First-principles data

With r²SCAN, Reuss's bound at 300 K, we obtain for rhombohedral Ga3Cu2RbO6 in R-3m a Reuss bulk modulus at 300 K by r2SCAN of 142.1 GPa.
Calculations on tetragonal Mo2WSc in P4/nmm with r²SCAN, Reuss's bound at 300 K yield a Reuss bulk modulus at 300 K by r2SCAN of 138.3 GPa.
With r²SCAN, Reuss's bound at 300 K, we obtain for trigonal Ta26SmC27 in P-3m1 a Reuss bulk modulus at 300 K by r2SCAN of 316.5 GPa.
With r²SCAN, Reuss's bound at 300 K, we obtain for tetragonal Al2Ni3Mg3 in P4/mmm a Reuss bulk modulus at 300 K by r2SCAN of 77.8 GPa.
Calculations on hexagonal Mo2BeLi2Si3N8 in P63/mmc with r²SCAN+rVV10, Reuss's bound at 300 K yield a Reuss bulk modulus at 300 K by r2SCAN of 185.2 GPa.
With r²SCAN+rVV10, Reuss's bound at 300 K, we obtain for orthorhombic AlIn3Cs4Si2P8 in P21212 a Reuss bulk modulus at 300 K by r2SCAN of 30.2 GPa.